Simulation summary

Calculations on a metal with a share of the trapped electrons at an O vacancy holding one H (charge -1; with two electrons trapped on metals) in amorphous In-Zn oxide (In:Zn = 1:2) with HSE06 ΔSCF on r2SCAN geometries (remark: not checked against measurements; a learned potential made the glass; without the cell's charged background, about 0.2 eV higher per unit of positive charge; most sites may ionize in a larger cell; some sites include a lasting rearrangement of the glass; most sites are probably less stable than at charge +1) yield an In 3d BE shift vs. the defect-free film's In mean (average of 21 In sites) of -0.53 eV, an In 3d XPS binding-energy shift from the element's average in the defect-free film (lowest of 21 sites occupied by In) of -0.89 eV, a highest In 3d core-level shift among 21 In sites, relative to the mean In 3d binding energy of the defect-free film of -0.03 eV, an average In 3d binding energy shift of the 6 In atoms coordinated by 3 O, with respect to the In average in the defect-free film of -0.49 eV, an average In 3d binding energy shift of the 10 In atoms coordinated by 4 O, with respect to the In average in the defect-free film of -0.60 eV and a Zn 2p BE shift vs. the defect-free film's Zn mean (average of 19 Zn sites) of -0.07 eV.